Task: estimate the r²SCAN+rVV10 result for Br-substituted, OH-terminated amorphous InGaZnO4 (rearranged, 1.7 OH nm⁻² replaced) (surface unit cell of 1.16 nm²) (remark: one patch of a glass that a learned potential made).
Answer: highest occupied level of the slab's upper half (relative to vacuum) -7.17 eV and lowest unoccupied level of the slab's upper half (relative to vacuum) -4.85 eV

Task: estimate the HSE06//r²SCAN+rVV10 result for a rearranged form of fluorinated rutile TiO2(110), with terminal F and bridging F, after adsorbing 3.5 HF per nm² (1.15 nm² cell) (remark: a rebuilt layer, which a real surface needn't reach; sensitive to the slab's thickness).
Answer: highest occupied level of the slab's upper half (relative to vacuum) -9.46 eV and lowest unoccupied level of the slab's upper half (relative to vacuum) -5.16 eV

Task: estimate the HSE06//r²SCAN+rVV10 result for initially bare β-Si3N4(10-10), after adsorbing 6.8 HF per nm² (1.32 nm² cell) (remark: a rebuilt layer, which a real surface needn't reach).
Answer: highest occupied level of the slab's upper half (relative to vacuum) -6.93 eV and lowest unoccupied level of the slab's upper half (relative to vacuum) -1.14 eV

Task: estimate the r²SCAN+rVV10 result for a rearranged form of fluorinated β-Ga2O3(010), with terminal F and bridging F, after adsorbing 2.9 HF per nm² (1.37 nm² cell) (remark: a rebuilt layer, which a real surface needn't reach).
Answer: highest occupied level of the slab's upper half (relative to vacuum) -8.39 eV and lowest unoccupied level of the slab's upper half (relative to vacuum) -5.02 eV

Task: estimate the HSE06//r²SCAN+rVV10 result for Si(100)-(2×1) surface with every surface dimer terminated by one Cl per atom (surface unit cell of 1.18 nm²).
Answer: highest occupied level of the slab's upper half (relative to vacuum) -6.52 eV and lowest unoccupied level of the slab's upper half (relative to vacuum) -4.80 eV

Q: What does r²SCAN+rVV10 give for hydroxylated rutile SnO2(110), with 4.7 terminal OH and 4.7 bridging OH per nm², after adsorbing 0.8 HF per nm² (surface unit cell of 1.29 nm²) (remark: sensitive to the slab's thickness)?
A: The highest occupied level of the slab's upper half (relative to vacuum) is -7.59 eV and the lowest unoccupied level of the slab's upper half (relative to vacuum) is -5.30 eV.

Task: estimate the r²SCAN+rVV10 result for a rearranged form of α-cristobalite SiO2(101) with NH2 (surface unit cell of 1.63 nm²) (remark: the surface is metastable, as it has a lower form).
Answer: highest occupied level of the slab's upper half (relative to vacuum) -5.96 eV and lowest unoccupied level of the slab's upper half (relative to vacuum) -0.47 eV

Task: estimate the r²SCAN+rVV10 result for hydroxylated m-HfO2 (001) surface, bridging OH density 7.6 nm⁻², following replacement of 0.9 OH nm⁻² by Cl (surface unit cell of 1.05 nm²).
Answer: highest occupied level of the slab's upper half (relative to vacuum) -7.13 eV and lowest unoccupied level of the slab's upper half (relative to vacuum) -2.61 eV